First-principles data

1. CdZnGe2O6 in C2/c: GGA-PBEsol (remark: doubtful) directionally averaged hole effective mass (harmonic mean) 2.373 m0
2. Ba5Bi2O2 in C2/m: HSE (remark: doubtful) directionally averaged hole effective mass (harmonic mean) 1.229 m0